Computed values

compound; case; functional; remark; result
an O vacancy with added F near the interface of amorphous SiO2 on amorphous InGaZnO4 (model 2); 0.4 Å into the amorphous SiO2 from interface 1; HSE06; "one site in one model; includes a wider rearrangement of the stack; not checked against measurements"; "reaction energy for defect passivation using F2 molecules as source or sink of atoms, Fermi level at the middle of the amorphous InGaZnO4 band gap (exothermic negative) -5.56 eV; defect passivation energy using HF precursor, 1/2 H2 released, mid-gap Fermi level of amorphous InGaZnO4 (negative = energy released) -2.65 eV"
an O vacancy with added 2 F near the interface of amorphous HfO2 on amorphous In3GaZn2O8; 0.1 Å into the amorphous HfO2 from interface 1; r2SCAN; "one site in one model; a lower structure may be missing; not checked against measurements"; "reaction energy for defect passivation using F2 molecules as source or sink of atoms, Fermi level at the middle of the amorphous In3GaZn2O8 band gap (exothermic negative) -6.16 eV; passivation reaction energy using 2 HF as the source and giving off H2 (negative for exothermic), with E_F at mid-gap of amorphous In3GaZn2O8 -0.53 eV"
complex of added fluorine and a trivalent carbon center (back-bonded to three Si) near the interface in SiO2-covered polar-face 4H-SiC; 0.9 Å deep in 4H-SiC, interface 2, C-face (000-1) 4H-SiC/SiO2; r2SCAN; "one site in one model; the site was built around H, so may be tight; a lower structure may be missing; not checked against measurements"; "passivation energy E_pass vs. F2 molecules at E_F = E_v + E_g/2 of 4H-SiC (exothermic if negative) -2.56 eV; passivation reaction energy (negative if exothermic) from HF, releasing 1/2 H2 (Fermi level at mid-gap of 4H-SiC) 0.26 eV"
C replacing O, plus added F, near the interface of an amorphous Al2O3 layer on amorphous InGaZnO4; 2.8 Å from interface 1 on the amorphous InGaZnO4 side; HISS; "one site in one model; includes a wider rearrangement of the stack; an unsure charge correction; not checked against measurements"; "reaction energy for defect passivation using F2 molecules as source or sink of atoms, Fermi level at the middle of the amorphous InGaZnO4 band gap (exothermic negative) -3.19 eV; defect passivation energy using HF precursor, 1/2 H2 released, mid-gap Fermi level of amorphous InGaZnO4 (negative = energy released) -0.15 eV"
V_O with 2 added F near the a-HfO2/a-InGa3Zn2O8 interface; 0.1 Å from interface 2 on the amorphous HfO2 side; HISS; "one site in one model; the defect moves or rebonds away from this site; a lower structure may be missing; not checked against measurements"; "reaction energy for defect passivation using F2 molecules as source or sink of atoms, Fermi level at the middle of the amorphous InGa3Zn2O8 band gap (exothermic negative) -4.43 eV; passivation reaction energy using 2 HF as the source and giving off H2 (negative for exothermic), with E_F at mid-gap of amorphous InGa3Zn2O8 1.65 eV"
an O vacancy with added 2 F near the interface of amorphous HfO2 on amorphous In2O3; 2.4 Å into the amorphous In2O3 from interface 1; r2SCAN; "one site in one model; a lower structure may be missing; not checked against measurements"; "reaction energy for defect passivation using F2 molecules as source or sink of atoms, Fermi level at the middle of the amorphous In2O3 band gap (exothermic negative) -5.66 eV; passivation reaction energy using 2 HF as the source and giving off H2 (negative for exothermic), with E_F at mid-gap of amorphous In2O3 -0.02 eV"
Si_db + F (site back-bonded to three Si) near the interface of a SiO2 film on a Si(001) substrate; 0.8 Å on the silicon side of interface no. 2; r2SCAN; "one site in one model; the site was built around H, so may be tight; a lower structure may be missing; not checked against measurements"; "ΔE_pass (molecular F2 reference, E_F at Si midgap, negative if exothermic) -4.82 eV; ΔE_pass (from HF, 1/2 H2 released, E_F at Si midgap, negative if exothermic) -2.00 eV"
SiO2 on strained Si0.75Ge0.25(110), lattice-matched in-plane to Si; Si dangling bond (backed by three Si, a centre of the Pb family) with added F near the interface, Si0.75Ge0.25 side of interface 1, d = 1.0 Å; HISS; "one site in one model; the site was built around H, so may be tight; a lower structure may be missing; not checked against measurements"; "energy of reaction for passivation, with the atomic chemical potential fixed by F2 molecules and E_F at the centre of the Si0.75Ge0.25 band gap (negative if energy is released) -5.07 eV; passivation reaction energy (negative if exothermic) from HF, releasing 1/2 H2 (Fermi level at mid-gap of Si0.75Ge0.25) -2.03 eV"
regular Si-Si bond with added 2 F near the interface of Si4O5N2 on Si(001); 1.0 Å on the silicon side of interface no. 1; HISS; "one site in one model; not checked against measurements"; "ΔE_pass (molecular F2 reference, E_F at Si midgap, negative if exothermic) -8.09 eV; passivation reaction energy (negative if exothermic) from 2 HF, releasing H2 (Fermi level at mid-gap of Si) -2.00 eV"